At the HSE06 level, a neutral Rh-on-Sb antisite in LaRhNiSnSb (P4/nmm) (30-atom cell, from the pure elements) (remark: doubtful: it includes the strain energy of another functional's geometry) shows a formation energy E$_{f}$ of 3.14 eV. According to HSE06, SrCo2GeN (Cmcm) has a density of states within about 0.2 eV of the Fermi energy of 0.323 states/eV per atom. According to PBEsol, a neutral Mn vacancy defect in Mn$_{2}$K$_{3}$O$_{8}$ (R-3m, No. 166) (26-atom supercell) has a density of states within about 0.4 eV of the Fermi energy of 0.458 states/eV per atom, an electron spin polarization in an energy window around E$_{F}$ of 37.87 %, a net magnetic moment of the simulation cell (spin only) of 6.995 μB and a largest on-site spin moment of 1.432 μB. According to PBEsol, BiZrY (P4/nmm, No. 129) has an E$_{f}$ of -0.65 eV/atom. According to PBEsol, a neutral Zr vacancy defect in Cu$_{2}$Zr$_{2}$GeSiAs$_{2}$ (P-4m2, No. 115) (32-atom supercell) has a density of states within about 0.4 eV of the Fermi energy of 0.284 states/eV per atom. At the PBEsol level, MoWSiGe$_{3}$ (Amm2, No. 38) shows a density of states within about 0.4 eV of the Fermi energy of 0.226 states/eV per atom. According to HSE12, Sn$_{6}$CuAu$_{3}$Ni$_{2}$ (P-31m, No. 162) has a density of states within about 0.4 eV of the Fermi energy of 0.288 states/eV per atom. According to r²SCAN, a Sb atom occupying a P lattice site (7-fold site) in Sc$_{3}$P$_{2}$ (Pnma, No. 62) (1/16 substitution) has a substitution energy of 1.78 eV. At the HSE06 level, a Ni atom occupying a Ta lattice site in fergusonite lutetium orthotantalate (C2/c, No. 15) (1/4 substitution) shows a lattice parameter along the a axis of 6.742 Å, a cell length b of 10.78 Å, a c lattice constant of 4.949 Å, an average distance from the dopant site to its 4 nearest neighbors of 1.846 Å and a volume change per atom of -2.106 %. At the SevenNet-0 (machine-learned potential) level, a (11-20)-oriented surface of Ti$_{2}$TaO$_{6}$ (P-31m, No. 162) (film thickness 7.4 Å) shows a surface energy of 0.89 J m⁻². According to HSEsol, a Pd atom occupying a Pt lattice site (site 1 of 3) in Al$_{3}$Pt$_{4}$La$_{2}$Si (P-4m2, No. 115) (1/16 substitution) has a density of states within about 0.4 eV of the Fermi energy of 0.470 states/eV per atom. At the PBEsol level, a freestanding sheet of MoWS$_{4}$ shows an electron affinity χ of 4.05 eV.